DFT results

* tetragonal Ti$_2$Si in #140, (112) surface: DFT (LDA) work function Φ 3.96 eV
* orthorhombic Sc$_3$Sb$_2$Se in #71, (103) surface: r²SCAN+rVV10 work function Φ 3.70 eV
* FeRh4Si2 in Pnma, (102) surface: DFT-r2SCAN work function Φ 4.57 eV
* Zn3Bi4Sb2 in P-1, (111) surface: DFT-PBEsol work function Φ 4.18 eV
* ZrTi2N4 in Cmcm, (011) surface: DFT-r2SCAN work function Φ 5.69 eV
* orthorhombic Zr$_2$Ir$_3$Si$_5$ in #72, (010) surface: DFT-r2SCAN work function Φ 4.28 eV
* orthorhombic CuAsTe in #62, (010) surface: r²SCAN+rVV10 work function Φ 5.00 eV
* KMg2Au3 in Cmcm, (111) surface: DFT-r2SCAN work function Φ 3.13 eV
* tetragonal Ga$_2$AsSe in #123, (110) surface: DFT-r2SCAN work function Φ 4.54 eV
* L12 Cu$_3$Ag, (110) surface: DFT-r2SCAN work function Φ 4.45 eV
* Hf$_2$SnC MAX phase in #194, (10$\bar{1}$0) surface: DFT-PBEsol work function Φ 3.84 eV
* La3Pd4In7 in C2/m, (010) surface: r²SCAN+rVV10 work function Φ 3.98 eV
* half-Heusler YPtBi, (110) surface: r²SCAN+rVV10 work function Φ 3.62 eV
* tetragonal Ni$_6$SnSi in #123, (113) surface: DFT-r2SCAN work function Φ 4.67 eV
* orthorhombic ZrVMo in #74, (103) surface: DFT-r2SCAN work function Φ 3.69 eV
* tetragonal Ta$_3$Si$_4$ in #139, (110) surface: DFT-r2SCAN work function Φ 4.18 eV
* MgAu5Ga in P4/mmm, (001) surface: DFT-r2SCAN work function Φ 4.83 eV
* SrPdIn2 in Cmcm, (112) surface: DFT-r2SCAN work function Φ 3.54 eV
* monoclinic Zr$_3$Ga$_3$Al in #12, (312) surface: DFT-r2SCAN work function Φ 3.96 eV
* tetragonal Ti$_2$WB$_2$ in #127, (111) surface: DFT-r2SCAN work function Φ 4.43 eV
* monoclinic Co$_{19}$Si$_8$B$_4$ in #5, (100) surface: DFT-r2SCAN work function Φ 4.81 eV
* rhombohedral Pr$_2$Ir$_3$Al in #166, (0001) surface: DFT-r2SCAN work function Φ 2.71 eV
* Sr7In3N2 in Cmmm, (041) surface: DFT-r2SCAN work function Φ 2.45 eV
* Sc2ZrN in Immm, (103) surface: r²SCAN+rVV10 work function Φ 3.18 eV